First-principles data

[rev-vdW-DF2] NHNH* → NHN* + H* on Mo(111) (remark: this method missed its lab check): intrinsic activation energy of the surface step, from the adsorbed reactant = 0.65 eV, transition-state energy relative to the gas-phase reactant = -2.38 eV
[optB88-vdW//rev-vdW-DF2] splitting of surface-bound CH2NH2 into surface-bound CH2 and NH2 on the nitrogen-terminated (10-11) face of the epsilon phase of TaN (remark: the same calculation in rev-vdW-DF2 missed its lab check): intrinsic activation energy of the surface step, from the adsorbed reactant = 0.96 eV
[optB88-vdW//rev-vdW-DF2] decomposition of adsorbed Ti(HI)(NH)I to adsorbed Ti(NH)I and adsorbed HI on N/Ti-terminated TiN(100) (remark: the same calculation in rev-vdW-DF2 missed its lab check; the top lies below the separated reactants or products): intrinsic activation energy of the surface step, from the adsorbed reactant = 0.27 eV
[rev-vdW-DF2] NO(a) → N(a) + O(a) dissociation step on the Ni/Si-terminated NiSi(111) facet (remark: this method missed its lab check): intrinsic activation energy of the surface step, from the adsorbed reactant = 0.16 eV
[rev-vdW-DF2] CF4* → CF3* + F* on Ir(211) (remark: this method missed its lab check; the barrier may be too low, as DFT didn't follow the whole path): intrinsic activation energy of the surface step, from the adsorbed reactant = 1.62 eV, transition-state energy relative to the gas-phase reactant = 1.44 eV
[rev-vdW-DF2] decomposition of adsorbed Al(CH3)BrCl to adsorbed AlBrCl and adsorbed CH3 on Al/Sc-terminated Al3Sc(111) (remark: this method missed its lab check): intrinsic activation energy of the surface step, from the adsorbed reactant = 0.89 eV, transition-state energy relative to the gas-phase reactant = -0.97 eV
[RPBE//rev-vdW-DF2] reaction Al(C2H5)(Cp)* → Al(C2H5)* + (Cp)* on Al-terminated RuAl(100) (remark: the barrier may be too low, as DFT didn't follow the whole path): intrinsic activation energy of the surface step, from the adsorbed reactant = 0.85 eV
[optB88-vdW//rev-vdW-DF2] surface decomposition of SiH3Br* to SiH3* + Br* on the Si termination of tetragonal-phase MoSi2(112) (remark: the same calculation in rev-vdW-DF2 missed its lab check): intrinsic activation energy of the surface step, from the adsorbed reactant = 0.30 eV, transition-state energy relative to the gas-phase reactant = -0.16 eV